{"compound": "*NH₃ → *NH₂ + *H on Ir(111) predosed with fluorine to 13.6 atoms nm⁻²", "system": "A = 1.03 nm²", "method": "harmonic transition-state theory on RPBE//rev-vdW-DF2", "log10 of the forward rate constant in s⁻¹ at 200 °C": -9.1, "log10 of the forward rate constant in s⁻¹ at 300 °C": -5.2, "log10 of the forward rate constant in s⁻¹ at 400 °C": -2.4, "log10 of the reverse reaction rate per site in s⁻¹ at unit coverages and 300 °C": 7.2}
{"compound": "reaction Mo((CH3)3CN)2Cl2* + AlH3* → Mo((CH3)3CN)2Cl* + AlH3Cl* on Mo(110)", "method": "harmonic transition-state theory on optB88-vdW//rev-vdW-DF2", "remark": "the same calculation in rev-vdW-DF2 missed its lab check on barriers; a lower path, on which other bonds change too, may exist; the barrier may be far too high, as the path may not begin at the reactant's lowest pose", "log10 of the forward rate constant in s⁻¹ at 200 °C, per site at unit coverages": 3.5, "log10 of the forward rate constant in s⁻¹ at 300 °C, per site at unit coverages": 4.9, "log10 of the forward rate constant in s⁻¹ at 400 °C, per site at unit coverages": 5.9}